We ran DFT (r2SCAN) on monoclinic CCoSi2WY2 in Cm, No. 8 and found that its elastic stiffness constant C44 is 101 GPa, its elastic stiffness constant C55 is 70.4 GPa, its elastic stiffness constant C66 is 70.1 GPa, its elastic stiffness constant C15 is 16.3 GPa, its elastic stiffness constant C25 is 1.1 GPa and its elastic stiffness constant C35 is -16.7 GPa. When triclinic Ag2CuN4O12 in P-1, No. 2 is calculated with DFT (r2SCAN), the elastic stiffness constant C24 is 0.3 GPa, the elastic stiffness constant C25 is -2.2 GPa, the elastic stiffness constant C26 is -0.8 GPa, the elastic stiffness constant C34 is 0.0 GPa, the elastic stiffness constant C35 is -0.6 GPa and the elastic stiffness constant C36 is 3.6 GPa. We ran r²SCAN+U on orthorhombic CoO5Sn2 in Cmcm, No. 63 and found that its elastic stiffness constant C44 is 65.8 GPa, its elastic stiffness constant C55 is 65.0 GPa and its elastic stiffness constant C66 is 35.3 GPa. When Y2In3Sn in Pmm2 is calculated with DFT (r2SCAN), the elastic stiffness constant C44 is 3.4 GPa, the elastic stiffness constant C55 is 46.7 GPa and the elastic stiffness constant C66 is 44.4 GPa.